First-principles data

fcc palladium was studied in vdW-DF3-opt2, where its elastic tensor component C33 equals 218 GPa, its elastic tensor component C44 equals 71.6 GPa and its elastic tensor component C66 equals 71.6 GPa. Experiment gives Pd (Fm-3m) a C44 of 71.7 GPa (single crystal, 300 K, adiabatic).